{"formula": "quartz (SiO₂)", "sg": "#154", "case": "point defect Se_{O}, charge -1, spin 1/2, about C1 symmetry", "xc": "DD-PBE0 on HSE06 geometries", "remark": "this charge is never the stable one", "total spin population on the O atoms [electrons]": 0.26, "total spin population on the Se atoms [electrons]": 0.23, "total spin population on the Si atoms [electrons]": 0.51}
{"formula": "cubic Y₂O₃", "case": "point defect V_{O}, charge +1, spin 1/2, about C1 symmetry", "xc": "DD-PBE0 on HSE06 geometries", "total spin population on the O atoms [electrons]": 0.26, "total spin population on the Y atoms [electrons]": 0.73}
{"formula": "monoclinic ZrO₂", "case": "point defect Si_{Zr}, charge -1, spin 1/2, about C1 symmetry", "xc": "HSE06 hybrid DFT", "total spin population on the O atoms [electrons]": 0.34, "total spin population on the Si atoms [electrons]": 0.61, "total spin population on the Zr atoms [electrons]": 0.05}
{"formula": "wurtzite ZnO", "sg": "P63mc", "case": "vacancy of O next to a vacancy of Zn, charge +2, spin 1, about Cs symmetry", "xc": "r2SCAN on HSE06 geometries", "total spin population on the O atoms [electrons]": 1.82, "total spin population on the Zn atoms [electrons]": 0.18}
{"formula": "tetragonal SrTiO₃", "sg": "#140", "case": "V_{O}–V_{Sr} complex, charge +1, spin 1/2, on the O site with 4 Sr and 2 Ti at a mean 2.49 Å, about C1 symmetry", "xc": "HSE06 hybrid DFT", "remark": "this charge is never the stable one; some of the distortion may be the host's own", "total spin population on the O atoms [electrons]": 1.07, "total spin population on the Sr atoms [electrons]": -0.01, "total spin population on the Ti atoms [electrons]": -0.06}
{"formula": "diamond cubic Si", "sg": "Fd-3m", "case": "vacancy of Si next to interstitial O, charge -1, spin 1/2, about C2v symmetry", "xc": "PBEsol on HSE06 geometries", "total spin population on the O atoms [electrons]": 0.02, "total spin population on the Si atoms [electrons]": 0.98}
{"formula": "anatase TiO2", "sg": "I41/amd", "case": "vacancy of Ti, charge -1, spin 1/2, about Cs symmetry", "xc": "r2SCAN on HSE06 geometries", "remark": "this charge is never the stable one; the state is in doubt", "total spin population on the O atoms [electrons]": 1.02, "total spin population on the Ti atoms [electrons]": -0.02}